According to r2SCAN+rVV10, Cr(CO)6 adsorbed on a free monolayer of MoS2 (coverage 0.72 per nm², intact) has a shortest nonbonded distance from adsorbate O to surface S of 3.40 Å. According to r2SCAN+rVV10, O3 on a free-standing WS2 monolayer (coverage 0.72 per nm², intact) has a shortest nonbonded distance from adsorbate O to surface S of 3.00 Å and a largest change in O-O bond length on adsorption of 0.011 Å.